Within r²SCAN-D4//ωB97X-D3(BJ), the gas-phase dissociative electron attachment e⁻ + Si(OMe)3(Me-amd) → Si(OMe)2(Me-amd)⁻ (rearranged) + OCH3 (Me-amd: N,N'-dimethylacetamidinato) (remark: not checked against measurements) is found to have a thermochemical threshold energy at 0 K of 3.72 eV.
Within harmonic transition-state theory on optB88-vdW//rev-vdW-DF2, the reaction Ir(EtCp)(cod)* → Ir(cyclo[CCH2CH2CHCHCH2CH2CH])(EtCp)* + H* on Ir(100) (cod: 1,5-cyclooctadiene) (remark: the same calculation in rev-vdW-DF2 missed its lab check on barriers) is found to have a log10 of the forward rate constant in s⁻¹ (200 °C) of 7.6, a log10 of the forward rate constant in s⁻¹ (300 °C) of 8.6, a log10 of the forward rate constant in s⁻¹ (400 °C) of 9.3 and a log10 of the reaction probability per collision from the gas (300 °C) of 0.0.
Adsorbed atomic Br on the (111) surface of copper in Fm-3m, cubic (unreconstructed vicinal (332), close-packed B-type steps (triangular microfacet), terrace width 11.7 Å, one Br per 7.6 Å of step length, Br at a step site bound to 2 step-edge Cu) was studied in DFT-PBEsol, where its height above the unrelaxed step edge equals 1.82 Å, its offset from the unrelaxed step edge towards the lower terrace equals 0.57 Å and its shortest Br-Cu distance equals 2.35 Å.
Within r²SCAN+rVV10, a Ru interstitial defect in antimonselite (antimony selenide) is found to have a Bader charge of the Ru atom (defect charge +3) of 0.42 e, a Bader charge of the Ru atom (defect charge +2) of 0.31 e and a Bader charge of the Ru atom (defect charge -2) of -0.06 e.
Within PBEsol on HSE06 geometries, a Rh interstitial defect in 4H-silicon carbide in P63mc, hexagonal (4H polytype, charge 0, spin 1/2, about C1 symmetry, nucleus: Rh with 4 C at 1.96 to 2.21 Å and 6 Si at 2.14 to 2.57 Å, part of the defect, 1.96 Å from the atom with the most spin) (remark: transition-metal guests' couplings missed their lab check; the orbital term is left out, and may be large) is found to have an isotropic ¹⁰³Rh hyperfine coupling a of 12.1 MHz and an axial ¹⁰³Rh hyperfine coupling b (A∥ = a + 2b) of 8.41 MHz.
Within LAK on r²SCAN geometries, β-phase Ga2O3 (C2/m) doped on O sites to S/(S + O) = 1.11 at.% (6.3×10²⁰ S atoms/cm³) (neutral dopants repeated periodically, site with 3 Ga neighbors of which 1 tetrahedral, r2SCAN lattice constants of the undoped host, SOC neglected) (remark: not checked against measurements) is found to have a calculated mean energy of the impurity band in the gap (above the valence band edge) of 0.30 eV, a calculated bottom of the impurity band in the gap (above the valence band edge) of 0.18 eV, a calculated top of the impurity band in the gap (above the valence band edge) of 0.43 eV, a filling of the impurity band in the gap of 100 %, a share on S of the impurity band in the gap of 29 % and a share on S's neighbors of the impurity band in the gap of 6 %.
Within hybrid DFT (HSE06), the Be–Li complex (Be_Ga–Li_Ga) in beta-gallium oxide in C2/m, monoclinic (charge 0, spin 1/2, on the Ga site with 4 O at a mean 1.84 Å and the Ga site with 4 O at a mean 1.84 Å, about C1 symmetry, nucleus: Ga with 4 O at 1.82 to 1.86 Å, 3.14 Å from the atom with the most spin) is found to have a quadrupole coupling eQVzz/h of ⁶⁹Ga of 19.0 MHz, a field-gradient asymmetry η of 0.70, a net spin on the atom (in its Voronoi cell) of -0.004 electrons, a net s spin on the atom (in its PAW sphere) of -0.002 electrons, a net p spin on the atom (in its PAW sphere) of -0.004 electrons and a net d spin on the atom (in its PAW sphere) of 0.001 electrons.
Within ωB97X-D3(BJ), gaseous Mo(vtms)(CO)5⁻ (doublet, in loosely held pieces, anion of: pentacarbonyl(vinyltrimethylsilane)molybdenum) is found to have a Hirshfeld charge on the Mo atom of 0.15 e and a Hirshfeld spin population on the Mo atom of 0.27.
the product complex of the gas-phase ligand exchange Cu(iPr-amd) + Al(C2H5)3 → Cu(C2H5) + Al(iPr-amd)(C2H5)2 (singlet; iPr-amd: N,N'-diisopropylacetamidinate) was studied in ωB97M-V//ωB97X-D3(BJ) (remark: not checked against measurements), where its enthalpy at 298 K relative to the separated reactants equals -231.7 kJ/mol.
The Si–Si complex (Si_Hf–Si_Hf) in monoclinic hafnium oxide in P21/c, monoclinic (M_tot = 1 μ_B at q = +1, M_tot = 0 μ_B at q = 0) was studied in hybrid DFT (HSE06) (remark: from an extrapolated curve; such barriers missed their lab check, and real ones can be far lower), where its Marcus capture barrier (electron capture at charge +1) equals 1.75 eV.
The reaction O-In(acac)2* + H2O → O-In(OH)(acac)* + Hacac (co-reactant's ligand exchange; following O-H* + In(acac)3 → O-In(acac)2* + Hacac; the grafted In is bonded to one O and one OH of the surface) on hydroxylated α-cristobalite SiO2(101) (single silanols, 4.9 OH/nm²) (1.63 nm² supercell) was studied in transition-state theory on rev-vdW-DF2//r²SCAN+rVV10 (remark: r2SCAN+rVV10 missed its lab check on barriers; a higher saddle may lie on the way; a lower path may exist; the products lie above the transition state), where its log10 of the rate constant of crossing the barrier in s⁻¹ (from the adsorbed state, 300 °C) equals 5.5 and its log10 of the rate constant of crossing the barrier in s⁻¹ (from the adsorbed state, 400 °C) equals 6.6.
TS1 for HF cleavage of the Si-N bond in Si(NH2)F2-N(SiH3)2, a Si3N4 cluster model, in the presence of HCl in water (3 further explicit waters, etchant at 1 mol/L, its parts already together, associative path; at this point: Si-F forms and H transfer) was studied in ωB97M-V/SMD//B3LYP-D4, where its Si-N Wiberg bond order (bond to the leaving group) equals 0.84, its intrinsic atomic orbital charge on the central Si equals 1.97 e, its intrinsic atomic orbital charge on the leaving N equals -1.34 e and its Si-F Wiberg bond order (forming bond) equals 0.14.